Calculations on the first transition state in the aqueous cleavage of the Hf-N bond of HfF3-NH2 (a cluster model of the oxidised surface of a nitride of Hf) by HF (3 further explicit waters, etchant at 1 mol/L, a path on which the metal first binds the new group; at this point: Hf-F forms and H transfer) with ωB97M-V/SMD//B3LYP-D4 yield a Hf-N Wiberg bond order (bond to the leaving group) of 0.36, an intrinsic atomic orbital charge on the central Hf of 1.82 e, an intrinsic atomic orbital charge on the leaving N of -0.79 e and a Hf-F Wiberg bond order (forming bond) of 0.13.